Calculations on the F⁻-assisted Si–O hydrolysis step in the aqueous etching of SiO2 (modeled by the Si(OSiH3)3-OH cluster) (3 additional explicit water molecules, 1 M etchant, associative mechanism) with B3LYP-D4/C-PCM (remark: this method missed its lab check) yield a free energy rise between the two structures that determine the ωB97M-V barrier (25 °C) of 81.4 kJ mol⁻¹.

Calculations on a lone W adatom at a square-microfaceted A step on Mg(0001) with r2SCAN+rVV10 (remark: this method missed its lab check on metal adatoms; one such structure, met by chance) yield an adsorption energy relative to the gas-phase atom after incorporation into or restructuring of the surface of -5.333 eV.